According to r²SCAN, tetragonal SrCuO₂ ([001] axis strained by +1.5%, remaining dimensions unchanged) has an electronic DOS in a window of about ±0.2 eV centered on the Fermi energy of 0.173 states/eV per atom, an average Fermi velocity of 6.934 10⁵ m/s, a strain energy per atom of 1.608 meV atom⁻¹ and a stress along the uniaxial loading direction (positive for tension) of 2.602 GPa.

According to r²SCAN, UCoGa₅ (#123) (+1% strain applied along the [001] axis) has an electronic DOS in a window of about ±0.2 eV centered on the Fermi energy of 0.489 states/eV per atom, a strain energy per atom of 0.891 meV atom⁻¹ and a stress along the uniaxial loading direction (positive for tension) of 1.748 GPa.

At the SCAN level, Rh₃Te₂ (#155) shows an electronic DOS in a window of about ±0.2 eV centered on the Fermi energy of 0.570 states/eV per atom.

At the AM05 level, NiPt₃Te₄ (#69) shows an electronic DOS in a window of about ±0.2 eV centered on the Fermi energy of 0.410 states/eV per atom.

According to WC, Mn₂PtPdNi₄ (#25) has an electronic DOS in a window of about ±0.2 eV centered on the Fermi energy of 0.953 states/eV per atom, a degree of spin polarisation around E_F of 2.23 % and a maximum local spin moment of 3.416 μB.

At the r²SCAN level, YIrIn (#12) (in the YCoIn lattice) shows an electronic DOS in a window of about ±0.2 eV centered on the Fermi energy of 0.582 states/eV per atom, a G_Hill of 32.95 GPa, a polycrystalline Young's modulus (Hill) of 91.31 GPa, a ν_H of 0.386, a speed of sound (longitudinal, polycrystalline) of 4.071 km/s and a transverse sound velocity v_t of the polycrystalline aggregate of 1.757 km/s.

According to r²SCAN, MnVO₄ (#65) (remark: doubtful) has an electronic DOS in a window of about ±0.2 eV centered on the Fermi energy of 0.273 states/eV per atom, a degree of spin polarisation around E_F of 99.99 % and a maximum local spin moment of 3.055 μB.

At the OFR2 level, CePt₄In (#216) ((001) in-plane biaxial strain of -1%) (remark: doubtful: the average over energy may be far from the value at the Fermi level itself, and can even change the other way) shows an electronic DOS in a window of about ±0.2 eV centered on the Fermi energy of 0.816 states/eV per atom.

At the r²SCAN level, MoNbCSi (#160) (P = 3 GPa) shows an electronic DOS in a window of about ±0.2 eV centered on the Fermi energy of 0.816 states/eV per atom and an average Fermi velocity of 3.702 10⁵ m/s.

At the HSE06 level, Ta3Nb7 (C2/m) (-0.5% biaxial strain in the (010) plane) shows an electronic DOS in a window of about ±0.2 eV centered on the Fermi energy of 1.186 states/eV per atom.

At the r²SCAN level, W₂GeSn₃ (#8) (+6.75% shear, axes [010] and [001]) shows an electronic DOS in a window of about ±0.2 eV centered on the Fermi energy of 0.212 states/eV per atom, a strain energy per atom of 35.56 meV atom⁻¹ and a shear stress τ of 9.145 GPa.

At the HSEsol+SOC level, In₃Ag₂Co₂Sb₃ (#156) shows an electronic DOS in a window of about ±0.2 eV centered on the Fermi energy of 0.357 states/eV per atom.